Simulation summary

Formula; Symmetry; System; Functional; Remark; Result
pyrite PtP2; -; neutral P vacancy defect, 24-atom cell; r2SCAN; -; "net spin moment of the cell 1 μB; largest spin moment on one atom 0.306 μB"
K2PtCl6-type Rb2ZrCl6; -; neutral Rb vacancy defect, 36-atom cell; HSE06; doubtful; net spin moment of the cell 1 μB
Rb2K4SbBi; P-6m2; Ba substituting for Rb (next to 3 Bi and 6 K), 1 in 6; LDA; doubtful: the moment doesn't fit the electron count, so bands are partly filled on this k-mesh; "net spin moment of the cell 0.705 μB; largest spin moment on one atom 0.025 μB"
AgNi2AsO6; R3; neutral As vacancy, 40-atom cell; r²SCAN+rVV10; -; "net spin moment of the cell 9 μB; largest spin moment on one atom 1.605 μB"
LaGaOS2; Pbcm; P substituting for O, 1 in 8; LDA; -; "net spin moment of the cell 1 μB; largest spin moment on one atom 0.478 μB"
chalcopyrite AgGaTe2; -; Rh substituting for Ag, 1 in 8; HSE06; doubtful; "net spin moment of the cell 2 μB; largest spin moment on one atom 1.174 μB"
Cs2SbSnH; P-1; neutral Sb interstitial, 30-atom cell; r2SCAN; -; "net spin moment of the cell 1 μB; largest spin moment on one atom 0.186 μB"
Sr2AlNbO6 (strontium aluminum niobium oxide); Fm-3m; Ta substituting for Sr, 1 in 8; r²SCAN+rVV10; -; "net spin moment of the cell 1 μB; largest spin moment on one atom 0.412 μB"
BaSrNCl; R3m; K substituting for Sr, 1 in 7; r2SCAN; -; "net spin moment of the cell 1 μB; largest spin moment on one atom 0.273 μB"
Cd5ZnSe2Te4; P3m1; As substituting for Te (site 2 of 4), 1 in 16; PBEsol; doubtful; "net spin moment of the cell 0.370 μB; largest spin moment on one atom 0.065 μB"
BaPbOsO6 (barium lead osmium oxide); P312; neutral Pb interstitial, 27-atom cell; PBEsol; -; "net spin moment of the cell 2 μB; largest spin moment on one atom 0.433 μB"
chalcostibite CuSbS2; -; Ti substituting for Cu, 12.5% Ti; r2SCAN; doubtful: the moment doesn't fit the electron count, so bands are partly filled on this k-mesh; "net spin moment of the cell 0.778 μB; largest spin moment on one atom 0.609 μB"
MgZnO2; P-4m2; neutral Mg vacancy, 32-atom cell; r2SCAN; doubtful: the run may have ended in a false, metastable or unconverged electronic or spin state; "net spin moment of the cell 0.000 μB; largest spin moment on one atom 0.458 μB"
K2NiF4-type Ba2ZrO4; -; W substituting for Zr, 1 in 5; LDA; doubtful: the moment doesn't fit the electron count, so bands are partly filled on this k-mesh; "net spin moment of the cell 1.776 μB; largest spin moment on one atom 1.097 μB"
MgAgAs-type TiPtGe; -; W substituting for Ti, 1 in 8; OFR2; doubtful: the moment doesn't fit the electron count, so bands are partly filled on this k-mesh; "net spin moment of the cell 1.778 μB; largest spin moment on one atom 0.841 μB"
wurtz-stannite Cu2ZnSiS4; -; Bi substituting for Zn, 1 in 4; LDA; -; "net spin moment of the cell 1 μB; largest spin moment on one atom 0.483 μB"